DFT results

Task: estimate the HSE06 result for a V$_{\mathrm{W}}^{0}$ center in orthorhombic ordered W$_{0.5}$Mo$_{0.5}$Rh (Pmm2, #25) (32-atom cell).
Answer: density of states N(E) averaged over approximately E$_{F}$ ± 0.4 eV 0.663 states/eV per atom

Q: What does HSE06 give for a V$_{\mathrm{Sc}}^{0}$ center (site 2 of 6) in triclinic MgSc$_{3}$N (P1, #1) (30-atom cell)?
A: The density of states N(E) averaged over approximately E$_{F}$ ± 0.4 eV is 0.644 states/eV per atom.

Task: estimate the HSEsol result for an As$_{\mathrm{S}}$ center (next to 1 Mo and 2 Nb) in a sheet of NbMoS$_{2}$Se$_{2}$ (1 in 12).
Answer: density of states N(E) averaged over approximately E$_{F}$ ± 0.4 eV 0.310 states/eV per atom

Task: estimate the HSE06+D3(BJ) result for a Li$_{\mathrm{i}}^{0}$ center in triclinic ordered HfSSe$_{0.5}$Te$_{0.5}$ (P1, #1) (24-atom cell).
Answer: density of states N(E) averaged over approximately E$_{F}$ ± 0.4 eV 0.222 states/eV per atom